Calculations on orthorhombic aluminum niobium carbide (Al3NbC4) (Cmmm) with PET-OMat-S (machine-learned potential) yield a bulk modulus of 211 GPa.